Computed values

When Ti on Ga's site in β-Ga2O3 (C2/m) (charge 0, spin 1/2, on the Ga site with 6 O at a mean 2.00 Å, about Cs symmetry, nucleus: Ga with 6 O at 1.93 to 2.07 Å, 3.07 Å from the atom with the most spin, mean of 2 alike) is calculated with PBEsol on HSE06 geometries (remark: the sign means little, as η is near 1), the CQ(⁶⁹Ga) is -5.93 MHz. When Au_i in GaN (charge 0, spin 1/2, about C1 symmetry, nucleus: Ga with 4 N at 1.93 to 1.96 Å, 3.46 Å from the atom with the most spin) is calculated with PBEsol on HSE06 geometries, the CQ(⁶⁹Ga) is 8.33 MHz and the net spin within the atom's Voronoi cell is 0.013 electrons.